Calculated properties

Within RPA@PBEsol, Ti4Cu3Hg [I4/mmm] (remark: doubtful: it includes the strain energy of another functional's geometry) is found to have a TiHg–TiCu mixing energy (P4/mmm endmembers as reference) of 45.64 meV atom⁻¹.